Calculated properties

[AM05] ordered WGe0.5Si0.5 [P-6m2]: electronic DOS in a window of about ±0.2 eV centered on the Fermi energy = 0.327 states/eV per atom, average electron speed at the Fermi level = 4.658 10⁵ m/s